{"formula": "VPt3", "sg": "Pm-3m", "case": "+2% uniaxial strain along [111], other dimensions held", "xc": "PBEsol", "remark": "doubtful", "magnetic moment per atom [Bohr magnetons per atom]": 0.31, "experimental value": "unstrained VPt3 (Cu3Au type, Pm-3m): saturation moment per atom = 0.0253 μB (atomically ordered)"}
{"formula": "ordered HfSSe0.5Te0.5", "sg": "P3m1, no. 156", "xc": "rVV10", "bulk modulus B [GPa]": 35}